DFT results

| formula | symmetry | method | spin-alignment-induced bandgap narrowing in HSE06 [eV] | HSE06 band gap in the ferromagnetic state [eV] |
|---|---|---|---|---|
| RbCrO$_{2}$ | P6$_{3}$/mmc, No. 194 | HSE06 hybrid DFT | 0.44 | 3.85 |